| formula | space group | system | theory | result |
|---|---|---|---|---|
| Fe3Pt | Fm-3m, #225 | (110) facet, Fe3Pt termination above Fe3Pt | r²SCAN | outward relaxation of surface Pt atoms relative to the slab center -0.06 Å |
| Ga7AlO12 | P-1, #2 | (110) facet, Ga3AlO8 termination above 4 Ga | r²SCAN | outward relaxation of surface Ga atoms relative to the slab center -0.11 Å; outward relaxation of surface Al atoms relative to the slab center -0.16 Å |
| BaScCo4P4 | P4/mmm, #123 | (001) facet, half a plane of Ba termination above P | r²SCAN | outward relaxation of surface Ba atoms relative to the slab center -0.29 Å |
| YCr4C4 | I4/m | (130) surface, ending in Cr over CrC | r²SCAN | outward relaxation of surface Cr atoms relative to the slab center -0.04 Å |
| K2Na(NH2)3 | P42/m, #84 | (100) facet, half a plane of K termination above Na | r²SCAN | outward relaxation of surface K atoms relative to the slab center -0.39 Å |
| Na2Hf(OH)6 | R-3 | (10-11) surface, ending in H over O and Na | r2SCAN+rVV10 | outward relaxation of surface H atoms relative to the slab center 0.43 Å |
| Ca2RhCuGa | Imm2, #44 | (110) facet, half a plane of Ga termination above Ca | r²SCAN | outward relaxation of surface Ga atoms relative to the slab center -0.25 Å |
| Pr2Ni2Sn | Immm, #71 | (101) facet, half a plane of Sn termination above Pr | r²SCAN | outward relaxation of surface Sn atoms relative to the slab center -0.16 Å |